r2SCAN run on Mn5Fe5Ga2 (space group C2/m), Mo substituting for Fe (next to 3 Fe, 3 Ga and 6 Mn), 10% Mo (remark: doubtful) finished: average DOS within approximately ±0.4 eV of the Fermi level = 0.856 states/eV per atom, spin polarization near the Fermi level = -14.03 %, M_tot per cell = 49.92 μ_B, largest single-site spin moment (m_max) = 3.033 μ_B
GAM run on BaPbTiSnO6 (space group Pmmm) finished: formation energy per atom = -1.95 eV/atom